DFT results

surface step RhCl(CO)2* + H* → Rh(CO)2* + HCl* on the (111) face of rhodium by RPBE//rev-vdW-DF2 (remark: this method puts whole depositions too far uphill) → ΔE_rxn (species adsorbed separately) 1.20 eV
bare tungsten(110), reaction Zr(NMe2)4 → C8H23N4Zr* + H* (by C-H scission; Zr(NMe2)4 = tetrakis(dimethylamido)zirconium) at a full inhibitor layer of acetic acid (bound by AcOH → C2H3O2* + ½ H2; 7.4 per nm²), less one molecule per cell,, 1.48 nm² periodic slab, gas held at 10 Pa by transition-state theory on rev-vdW-DF2//r2SCAN+rVV10 (remark: not checked against measurements; a product has no bond to the surface, and might desorb; an unconfirmed saddle; with estimated vibrations) → log10 of the backward rate constant (s⁻¹) at 250 °C 3.3
beta-silicon carbide, interstitial Pt atom by r²SCAN → Bader charge on Pt for defect charge state q = +2 -0.79 e, Bader charge on Pt for defect charge state q = +1 -0.90 e, Bader charge on Pt for defect charge state q = 0 -1.00 e
polar orthorhombic (Pca21) Hf0.5Zr0.5O2 with In on 12.5% of the cation sites and Ta on 12.5% of the cation sites, stress-free, one quasi-random Hf12Zr12In4Ta4O64 cell, uniform polarization reversal with the polar and spacer layers swapping roles by PBEsol (remark: not checked against measurements) → barrier height for polarization switching 59.5 meV per formula unit, energy offset of the reversed-polarization state from the starting state, without dopant migration -1.4 meV per formula unit, spontaneous polarization Ps (half the switched charge along c) 53.6 μC/cm²
amorphous InGaZnO4 generated with a cooling rate of 3 K/ps, nearest metal to an H on metal at an O vacancy holding one H (charge -1; with two electrons trapped on metals) by LAK on r2SCAN geometries (remark: such values missed their lab check, which had only other elements; a learned potential made the glass; most sites may ionize in a larger cell; most sites are probably less stable than at charge +1) → average absolute ¹¹⁵In quadrupole coupling constant C_Q over 5 sites occupied by In 265 MHz, minimum magnitude of the ¹¹⁵In quadrupolar coupling constant C_Q over 5 In sites 169 MHz, magnitude of the ¹¹⁵In NQCC C_Q, highest of 5 In-occupied sites 325 MHz, 1σ dispersion in the magnitude of C_Q (e²qQ/h) for ¹¹⁵In over 5 indium sites 63 MHz
Cu (copper) [Fm-3m, no. 225], Zn_Cu at the unstable stacking fault along the 1/2[1-10] slip path on (110) by r²SCAN (remark: not checked against measurements) → E_seg at the site nearest the fault plane, negative for binding -0.050 eV
[Ni(C2H3O2)(H2O)5]⁺ in aqueous solution, octahedral, triplet, ligand bound by 1 carboxyl O; ligand, in any protonation state: acetate by ωB97M-V/SMD//B3LYP-D4 with 12 explicit outer waters → total IAO charge on the outer water molecules 0.30 e
α-cristobalite SiO2(101) with 4.9 Q3 silanols (single Si-OH) per nm², reaction O-TaCl4* + ZnEt2 → O-TaEtCl3* + ZnEtCl (ligand swap with a co-reactant; following O-H* + TaCl5 → O-TaCl4* + HCl; the grafted Ta is bonded to one O and one OH of the surface), A = 1.63 nm² per surface cell by rev-vdW-DF2//r2SCAN+rVV10 (remark: not checked against measurements; no saddle was found; the barrier from the intact adsorbed state is unknown) → energetic span δE, max(Ej − Ei) with state j after state i, desorption included 0.62 eV
aqueous cleavage of the Si-H bond of SiH(SiH3)2-H (a cluster model of silicon) by HF2⁻ with NH4⁺, 1 M pre-complexed etchant, +3 explicit H2O, associative route by ωB97M-V/C-PCM//B3LYP-D4 (remark: this method missed its lab check; the change with temperature is unreliable) → log₁₀(k_TST/s⁻¹) per bond (80 °C, [preassociated etchant] = 1 M) -1.7
the gas-phase reaction CH2F2 → CH2F + F by a collision-limit estimate on ωB97M-V//PBE0-D3(BJ) (remark: not checked against measurements) → log₁₀ of the upper-bound high-pressure-limit rate coefficient in s⁻¹ at 200 °C -37.3, log₁₀ of the upper-bound high-pressure-limit rate coefficient in s⁻¹ at 300 °C -27.7, log₁₀ of the upper-bound high-pressure-limit rate coefficient in s⁻¹ at 400 °C -20.9
supported Sb_5 cluster on bare TiN(100), minimum-energy configuration found, non-reacted with the surface by r2SCAN+rVV10 (remark: this method missed its lab check) → cluster binding energy per atom vs. separated adatoms on the surface (positive = bound) 0.19 eV, ΔE for detaching one adatom to infinite separation on the surface -0.06 eV, per-atom atomisation energy of the adsorbed cluster into gas-phase atoms, leaving the clean slab 2.87 eV, fragmentation energy, N → 3 + 2 atoms, both fragments adsorbed 0.80 eV
model 4 of SiO2 on polar 4H-SiC surfaces, C dangling bond (backed by three Si, a C adatom on the hollow site) (charge +1; 0.3 Å into the amorphous SiO2 from the interface at the Si face (0001) of 4H-SiC; nearest its centre are C at 0.0 Å, Si at 2.0 Å and Si at 2.0 Å) in a stack by PBEsol on HSE06 geometries (remark: atoms' shifts narrowly missed their lab check; one small model of the interface) → initial-state contribution to the defect-induced C 1s binding-energy shift of an atom 0.0 Å from the defect's center 2.65 eV, defect-induced initial-state Si 2p binding-energy shift averaged over 3 atoms 2.0 Å from the defect center 0.76 eV, defect-induced initial-state C 1s binding-energy shift averaged over 3 atoms 2.6 Å from the defect center 1.00 eV, initial-state contribution to the defect-induced O 1s binding-energy shift of an atom 3.2 Å from the defect's center 0.43 eV, initial-state contribution to the defect-induced O 1s binding-energy shift of an atom 3.3 Å from the defect's center 0.31 eV, defect-induced chemical shift of the oxygen 1s binding energy (initial state, one atom, lower-valued of 2 environments at 3.6 Å from the defect centre) 0.18 eV
gas-phase conversion of MoO2Br2 to MoO2(HCOO)Br via protonolysis by HCOOH with release of HBr by PW6B95-D3(BJ)//ωB97X-D3(BJ) (remark: the same calculation in ωB97M-V missed its lab check on activation energies) → ΔH‡(298 K) relative to separated reactants on the singlet surface 39.5 kJ/mol
the gas-phase reaction S(NEtMe)2 → S(NEtMe) + NEtMe by PBE0-D3(BJ) → initial-state S-N bond length for the ligand that is lost 1.676 angstrom, summed Wiberg-Mayer bond order to the departing ligand 0.96, relaxed force constant of the bond that breaks 327 N/m, Bader charge of the leaving ligand in the reactant -0.45 e, electronic dissociation energy to frozen fragments 216 kJ/mol
amorphous mixed oxide of indium, gallium and zinc in the atomic proportions 2:3:1, O atom (bonded to 1 In, 2 Ga and 1 Zn; to 1 In and 2 Ga without the defect; 2.78 Å from the defect) at an O vacancy (charge +2; the missing O was bonded to 2 In, 1 Ga and 1 Zn; nearest metals Ga at 1.7 Å, Zn at 2.1 Å, In at 2.4 Å, In at 2.5 Å and In at 3.5 Å) by HSE06 on r2SCAN geometries (remark: such values missed their lab check; a learned potential made the glass; includes a lasting rearrangement of the glass) → ¹⁷O C_Q 2.42 MHz
amorphous In-Ga-Zn oxide (In:Ga:Zn = 1:1:4), In atom (neighbours O at 2.10, 2.12, 2.14, 2.24, 2.46 and 2.50 Å; nearest metal Zn at 3.05 Å; 4.4 Å from the defect) at an O vacancy (charge +1; the missing O was bonded to 1 In and 2 Zn; nearest metals Zn at 1.6 Å, Zn at 1.7 Å, Zn at 2.7 Å, In at 3.0 Å and In at 3.1 Å) by LAK on r2SCAN geometries (remark: not checked against measurements; a learned potential made the glass; it may ionize in a larger cell; the isotropic part lacks core polarization; this form is never the stable one in HSE06) → ¹¹⁵In isotropic hyperfine coupling constant 28.5 MHz, ¹¹⁵In hyperfine coupling tensor principal component (smallest in magnitude) 27.6 MHz, ¹¹⁵In A-tensor principal value (middle by absolute value) 28.2 MHz, largest-magnitude principal value of the ¹¹⁵In hyperfine tensor 29.8 MHz
bare anatase TiO2(101), etch step COF2(g) → COF (on 1 O and 1 Ti) + F (on 1 Ti) (COF2 breaking its C-F bond), 1.16 nm² cell by r2SCAN+rVV10 (remark: not checked against measurements; the path starts from an adduct; the saddle covers only a later part of the step; the saddle covers only part of the step) → reverse barrier 1.35 eV
AlN (aluminum nitride) [P6_3mc, no. 186], Be substituting for Al at the I2 intrinsic stacking fault on (0001), q = -1 by PBEsol on r2SCAN geometries (remark: not checked against measurements) → dopant segregation energy at the site closest to the fault plane, taken from the side of the polar fault with the lower dopant energy, negative values meaning segregation is favored 0.316 eV, dopant segregation energy at the most favorable site near the fault, taken from the side of the polar fault with the lower dopant energy, negative values meaning segregation is favored 0.060 eV
solid W(C5H4tBu)2H2, molecular solid, space group: P-1, formula units per primitive cell: 2, packing: hypothetical, from the Mo analog by r2SCAN-D4//rev-vdW-DF2 (remark: the same calculation in rev-vdW-DF2 missed its lab check on differences between like compounds) → ΔE_sub (static, no vibrations) 107.7 kJ/mol, molar enthalpy of sublimation at T = 298 K, taken as the electronic sublimation energy minus 2RT 102.8 kJ/mol, D4 dispersion correction to the static sublimation energy 74.4 kJ/mol
amorphous indium-zinc oxide (1:1 In:Zn), O atom (bonded to 2 In and 2 Zn; 3.70 Å from the defect) at an O vacancy (charge 0; the missing O was bonded to 3 In; nearest metals In at 1.8 Å, In at 1.9 Å, In at 2.7 Å, Zn at 3.0 Å and Zn at 3.3 Å) by LAK on r2SCAN geometries (remark: such values missed their lab check; a learned potential made the glass) → ¹⁷O C_Q -1.45 MHz
beta-gallium(III) oxide, V_Ga, octahedrally coordinated Ga site, q = -3, defect density 1e20 cm⁻³, without phonon-carrier scattering, orientation-averaged by PBEsol (partly with r2SCAN force constants) + T-matrix and Boltzmann transport (remark: the same calculation in r2SCAN missed its lab check on dopants that give free carriers; the defect's scattering is probably a little low; probably a little high, from the phonon mesh; a lower structure may have been missed; this charge state may not be the stable one) → suppression of the phonon thermal conductivity at room temperature 26 %, 300 K thermal resistivity rise due to defects 21 m K/kW
gas-phase dissociative ionization e⁻ + AlMe2(vinyl) → AlMe2 + C2H3⁺ + 2 e⁻ by ωB97M-V//ωB97X-D3(BJ) (remark: not checked against measurements) → thermodynamic energy threshold E_thr at 0 K 12.46 eV
monoclinic arsenic selenide [P2_1/c, no. 14], Hf substituting for As, 4e Wyckoff site, 3 Se neighbours, mean distance 2.42 Å by r2SCAN+rVV10 → minimum Hf–Se interatomic distance in charge state -3 2.50 angstrom, displacement of Hf from the lattice site in charge state -3 0.81 angstrom
dissociation of adsorbed CH3C(CH)OH into CH3C(CH)O* and H* on Si-terminated CoSi2(111) by RPBE//rev-vdW-DF2 (remark: not checked against measurements) → ΔE_rxn (species adsorbed separately) -0.73 eV
gas-phase dissociation Zn(NHMe)2 → Zn(NHMe) + NHMe by r2SCAN-D4//ωB97X-D3(BJ) (remark: not checked against measurements) → bond dissociation energy (BDE) at 0 K 3.02 eV
(001)-oriented Si with an otherwise H-saturated 2×1 surface reconstruction, reaction Ga(C2H5)2* → GaH(C2H5)* + C2H4(g) (β-hydride elimination; the group's β H atom goes to the Ga atom that bore the alkyl) at the two atoms of one dimer (Si-Ga(C2H5)2 and Si-H), in-plane supercell area of 2.36 nm² by r2SCAN+rVV10 → post-step minus pre-step surface dipole moment per cell (outward positive, any released gas excluded) -0.13 e Å
HF attack on a SiH3-GeH3 cluster representing SiGe with Si–Ge bond rupture in aqueous medium, with 3 extra explicit water molecules and 1 M etchant, via an associative route by ωB97M-V/SMD//B3LYP-D4 (remark: this method missed its lab check) → Gibbs free energy of association of the separated reactants into the reactant complex at 25 °C 29.4 kJ/mol, ΔG‡(TS1) relative to separated reactants (Si–F formation + 2 H transfers, 25 °C) 80.0 kJ/mol, relative Gibbs energy of the intermediate adduct (25 °C, separated reactants taken as zero) 77.9 kJ/mol, Gibbs free energy ΔG at 25 °C of the second transition state, involving cleavage of the Si–Ge bond and 2 hydrogen transfers, referenced to infinitely separated reactants 85.1 kJ/mol, G(product complex) − G(separated reactants) at 25 °C -50.1 kJ/mol
Ta (tantalum) [Im-3m, no. 229], substitutional Be by LAK + defect scattering theory → residual resistivity increase per at.% of defects, dilute limit 5.85 μΩ cm per at.%
isolated neutral P–Au diatomic system, classical trajectories on the repulsive branch of the lowest potential curve found, at the stated c.m. energy by scalar-relativistic Hartree-Fock (remark: not checked against measurements) → MTCS at 100 eV 4.08 Å², MTCS at 300 eV 2.58 Å², MTCS at 1000 eV 1.38 Å², MTCS at 3000 eV 0.697 Å²
amorphous mixed oxide of indium, gallium and zinc in the atomic proportions 2:1:3, O vacancy (charge +1; the missing O was bonded to 1 Ga and 2 Zn; nearest metals Ga at 1.7 Å, Zn at 2.0 Å, Zn at 2.1 Å, Zn at 3.0 Å and Ga at 3.5 Å) by HSE06 (remark: not checked against measurements; a learned potential made the glass) → energy of charge state q minus the mean energy of states q−1 and q+1 (q is never stable when positive) 0.61 eV
amorphous In-Ga-Zn oxide (In:Ga:Zn = 2:1:2), O atom (bonded to 2 Ga and 1 Zn; 2.86 Å from the defect) at an O vacancy holding one H (charge -1; as H on metal; the missing O was bonded to 1 In, 1 Ga and 2 Zn; nearest metals Ga at 1.5 Å, In at 1.9 Å, Zn at 2.2 Å, In at 3.0 Å and In at 3.6 Å) by r²SCAN (remark: not checked against measurements; a learned potential made the glass; metals trap two of the electrons, and in HSE06 such forms are almost never as stable as charge +1; without the cell's charged background, about 0.2 eV higher per unit of positive charge; with the core hole its sign may differ) → initial-state contribution to the O 1s binding energy shift from the average over O atoms in the defect-free film 0.43 eV, O 1s binding energy shift without final-state effects, relative to the same atom in the absence of the defect 0.01 eV
single Sb atom on suspended single-layer 1T-PtS2 with one V_S in the top face by RPBE on r2SCAN+rVV10 geometries (remark: the same calculation in r2SCAN+rVV10 missed its lab check; may not be converged) → depth of the deepest binding site below the free-atom energy (positive if bound) 2.42 eV, transition-state energy for penetration relative to the free atom 0.24 eV, lowest-energy-site energy with respect to an adatom on the pristine monolayer -2.14 eV, energy at the through-sheet saddle point with respect to an adatom on the defect-free sheet 0.52 eV